DFT results

rVV10 predicts that NaKInGaF₆ (space group F4̄3m) (+1.5% shear deformation between [001] and [110]) has a calculated bandgap of 3.96 eV.

HISS+SOC predicts that lithium orthoniobate (Li₃NbO₄) (space group I4/mmm) (P = 4.5 GPa) has a calculated bandgap of 3.30 eV.

vdW-DF3-opt2 gives Hg₂Zn₄S₃Se₃ (space group P3m1) (uniaxial ε_[0001] = +2%, ε⊥ = 0) a strain energy per atom of 2.616 meV atom⁻¹ and a uniaxial tensile stress (negative in compression) of 2.167 GPa.

DFT-r2SCAN predicts that YScO2S (space group P4mm) has an E_f of -3.41 eV atom⁻¹.

DFT-r2SCAN predicts that intermetallic IrRhCdPb (space group F4̄3m) (lattice parameters set to IrRhCdGa values) has a mean distance to the closest neighbouring atom of 2.690 Å and a mean bond length between the Pb site and its 8 nearest neighbours of 2.690 Å.

DFT-r2SCAN predicts that Ba₄Se₃Te (space group I4/mmm) (remark: without LO-TO splitting) has a highest optical phonon frequency at Γ of 130 cm^-1.

MACE-MPA-0 (machine-learned potential) predicts that Co2AgSn4 (space group R-3m) has an arithmetic mean of the Voigt and Reuss shear moduli of 37.89 GPa, a Young's modulus (Voigt–Reuss–Hill average) of 98.84 GPa, an elastic stiffness c11 of 131.3 GPa, an elastic stiffness c12 of 56.70 GPa, an elastic stiffness c13 of 57.72 GPa and an elastic stiffness c33 of 152.3 GPa.

DFT-PBEsol gives CrMoNi8 (space group P4/m) a polycrystalline longitudinal elastic wave velocity vl of 6.486 km s⁻¹, a polycrystalline transverse sound velocity of 3.405 km s⁻¹ and a Debye characteristic temperature from elastic data of 512.5 K.